Calculated properties

At the HSE06+BSE level, monoclinic Ag<sub>3</sub>Cl<sub>6</sub>In<sub>2</sub>Li [C2] shows a binding energy E<sub>bind</sub> of the lowest momentum-direct exciton of 0.595 eV and a refractive index n at 589 nm with electron-hole interaction of 2.302.
At the r2SCAN meta-GGA level, ZnPd2Cu [Fm-3m] (+1.6% biaxial strain in the (110) plane) shows a lowest zone-centre optic mode frequency (negative when imaginary) of 145.6 1/cm.
At the DFT (PBEsol) level, Nb2PtAu [Cmmm] shows a compression modulus of 229 GPa.
At the PET-MAD-S 1.6 (machine-learned potential) level, CaMgC4 [Cmmm] shows a lowest zone-centre optic mode frequency (negative when imaginary) of -126.9 1/cm.
At the r2SCAN meta-GGA level, CsRb3TeHI [Imm2] (+3% shear strain between [100] and [010]) shows a lowest zone-centre optic mode frequency (negative when imaginary) of 29.58 1/cm, a ⟨ε<sub>∞</sub>⟩ of 3.188 and a directionally averaged long-wavelength refractive index of 1.786.
According to DFT (PBEsol), cubic LiPbRuTa [F-43m] has an elastic constant C<sub>44</sub> of 78.45 GPa, a Poisson's ratio ν<sub>H</sub> in the Hill approximation of 0.329, a longitudinal sound velocity v<sub>l</sub> (polycrystalline) of 4.357 km s⁻¹, a shear sound speed (polycrystalline) of 2.197 km s⁻¹ and a Debye temperature Θ<sub>D</sub> from the average sound velocity of 291.5 K.
At the PET-OMAD-S (machine-learned potential) level, tetragonal Pd<sub>2</sub>Ti [I4/mmm] (+3% uniaxial strain along [100], other dimensions held) shows a lowest zone-centre optic mode frequency (negative when imaginary) of 128.7 1/cm.
At the DFT (PBEsol) level, tetragonal ordered LiGa<sub>0.5</sub>Al<sub>0.5</sub>O<sub>2</sub> [I-4] (remark: without LO-TO splitting) shows a highest phonon wavenumber at q = 0 (without LO–TO splitting) of 712 1/cm.
At the DFT-LDA level, rhombohedral Ge<sub>3</sub>Pb<sub>2</sub> [R3m] shows a DOS within ~0.2 eV of E<sub>F</sub> of 0.173 states/eV per atom.
At the HISS+SOC level, orthorhombic AgAsS<sub>4</sub>Sn [Imma] shows a theoretical smallest direct gap of 1.744 eV.
At the r2SCAN meta-GGA level, monoclinic ordered Sn<sub>0.25</sub>Ge<sub>0.125</sub>Si<sub>0.625</sub> [Pm] shows a compression modulus of 73 GPa.
According to v2-sregTM, tetragonal La<sub>2</sub>MnNZn [P4/mmm] has a DOS within ~0.4 eV of E<sub>F</sub> of 0.656 states/eV per atom and a largest on-site spin moment of 3.073 Bohr magnetons.
At the r2SCAN meta-GGA level, orthorhombic ordered Si<sub>0.5</sub>Sn<sub>0.5</sub> [Pmma] (+3.6% biaxial strain in the (001) plane, other dimensions held) shows an elastic strain energy of 28.69 meV atom⁻¹ and a direction-averaged in-plane stress σ<sub>ip</sub> (positive for tension) of 4.382 GPa.
At the HSEsol level, rhombohedral CdMgSe<sub>3</sub>Zn [R3m] shows a lowest zone-centre optic mode frequency (negative when imaginary) of 36.77 1/cm.
According to r2SCAN meta-GGA, Ba2Sr2P2O [I4/mmm] has a lowest zone-centre optic mode frequency (negative when imaginary) of 54.51 1/cm.
According to MACE-MPA-0 (machine-learned potential), tetragonal Cu<sub>2</sub>GaGe<sub>3</sub> [P-4m2] has a compression modulus of 66 GPa.